Computed values

Q: What does PBEsol+D3 give for orthorhombic antimony triselenide (space group Pnma, orthorhombic) (+3% shear deformation between [001] and [010])?
A: The calculated energy gap is 0.86 eV.
Experiment gives unstrained Sb2Se3 (Pnma) a band gap of 1.2 eV (300 K).

Task: estimate the LDA result for Cs2NaSbO4 (space group I-4).
Answer: calculated energy gap 2.65 eV

Task: estimate the WC result for MgAu2SiS2TeSe (space group Cc, monoclinic).
Answer: calculated energy gap 0.00 eV

Q: What does PBEsol+DMFT give for MnNi2Bi (space group P4/mmm, tetragonal)?
A: The calculated energy gap is 0.00 eV.

Q: What does HSE12s give for UPdBi2 (space group P4/nmm)?
A: The calculated energy gap is 0.00 eV.

Q: What does sX-LDA give for HfZr2STe5 (space group Cm)?
A: The calculated energy gap is 0.00 eV.

Task: estimate the HSE result for La2AgAuO4 (space group P-1, triclinic) (under uniaxial strain of +2% in the [010] direction).
Answer: calculated energy gap 3.05 eV

Q: What does r2SCAN+rVV10 give for C2N2Te3 (space group Pnma, orthorhombic) (0.5 GPa)?
A: The calculated energy gap is 1.66 eV.

Q: What does HSE give for hafnium sesquioxide (space group C2/m, monoclinic)?
A: The calculated energy gap is 0.00 eV.

Q: What does r2SCAN+D3(BJ) give for HfVSe2Te2 (space group P3m1, trigonal)?
A: The calculated energy gap is 0.00 eV.

Task: estimate the r2SCAN50 result for InSb3S2Te4 (space group Pm, monoclinic).
Answer: calculated energy gap 2.20 eV

Task: estimate the rSCAN result for CaSnCl4 (space group C2/m).
Answer: calculated energy gap 3.22 eV